| Formula | Space group | Case | Method | Result |
|---|---|---|---|---|
| Ag-Sn compound AgSn2 | Fm-3m | - | DFT-PBE | density of states within about 0.2 eV of the Fermi level 0.519 states/eV per atom |
| Hf3CN2 | P6322 | +0.8% biaxial strain in the (0001) plane | DFT-PBEsol | density of states within about 0.4 eV of the Fermi level 0.280 states/eV per atom; energy relative to the unstrained cell 2.932 meV/atom; mean in-plane stress, positive in tension 5.059 GPa |